Calculated properties

Y4SnGeC [Cmcm] was studied in HSE06, where its calculated bandgap equals 0.00 eV.